Simulation summary

Formula; Symmetry; Case; Functional; Remark; Result
BiSbSe3; -; Zn_Bi in a sheet, site fraction 1/7; DFT-PBE; doubtful; "total magnetic moment per cell 0.000 μB; maximum local spin moment 0.000 μB"
CuAlNCl; P3m1; (11-20) surface plane, film thickness 9.7 Å; DFT-PBE; -; ionization energy 5.1 eV